Computed values

With r²SCAN+SOC, we obtain for a (10-10) slab of Y3IrPd2Al3 (space group No. 189) (12.1 Å film) (remark: doubtful: it includes the strain energy of another functional's geometry) a specific surface energy of 1.4 J m-2.
With LDA, we obtain for the (100) surface of Ti3MoIr2 (space group Cmmm) (10.9 Å film) (remark: doubtful: it includes the strain energy of another functional's geometry) a specific surface energy of 3.1 J m-2.
Calculations on a (110) slab of Ni2AgCuIn8 (space group No. 89) (13.9 Å film) with HISS (remark: doubtful: it includes the strain energy of another functional's geometry) yield a specific surface energy of 0.7 J m-2.
Calculations on a (10-10) slab of SrPdIn (space group No. 189) (13.0 Å film) with GAM (remark: doubtful: it includes the strain energy of another functional's geometry) yield a specific surface energy of 0.6 J m-2.
With WC, we obtain for a (001) slab of Ba2GeO4 (space group No. 139) (12.9 Å film) (remark: doubtful: it includes the strain energy of another functional's geometry) a specific surface energy of 0.4 J m-2.
Calculations on a (110) slab of Ag4CuAl3 (space group No. 10) (4.9 Å film) with LDA (remark: doubtful: it includes the strain energy of another functional's geometry) yield a specific surface energy of 1.1 J m-2.
Calculations on a (10-10) slab of NiAs-type NbS (16.9 Å film) with HSE06 (remark: doubtful: it includes the strain energy of another functional's geometry) yield a specific surface energy of 0.8 J m-2.
Calculations on a (11-20) slab of Sc2SbTe (space group No. 160) (8.1 Å film) with MS0 (remark: doubtful: it includes the strain energy of another functional's geometry) yield a specific surface energy of 0.8 J m-2.
Calculations on the (100) surface of MoPtNi2 (space group I4/mmm) (3.7 Å film) with r2SCAN yield a specific surface energy of 2.6 J m-2.
Calculations on a (010) slab of W2Mo2Co (space group No. 8) (4.7 Å film) with HISS (remark: doubtful: it includes the strain energy of another functional's geometry) yield a specific surface energy of 3.6 J m-2.
With r2SCAN, we obtain for a (100) slab of Ir4Pt5 (space group No. 139) (4.1 Å film) a specific surface energy of 2.4 J m-2.
Calculations on a (0001) slab of Sc3Rh2 (space group No. 164) (5.5 Å film) with PBEsol yield a specific surface energy of 1.0 J m-2.
With PBEsol, we obtain for a (11-20) slab of GaB2P2Sb (space group No. 156) (3.6 Å film) a specific surface energy of 0.7 J m-2.
With MS-B86bl, we obtain for a (10-10) slab of CaMgPt2Al2 (space group No. 164) (15.2 Å film) (remark: doubtful: it includes the strain energy of another functional's geometry) a specific surface energy of 1.6 J m-2.
Calculations on the (010) surface of Cs3IrF6 (space group C2/m) (9.6 Å film) with SevenNet-l3i5 (machine-learned potential) yield a specific surface energy of 0.3 J m-2.
With HSE06, we obtain for a (10-10) slab of Y4Zn3Sn (space group No. 166) (5.8 Å film) (remark: doubtful: it includes the strain energy of another functional's geometry) a specific surface energy of 1.2 J m-2.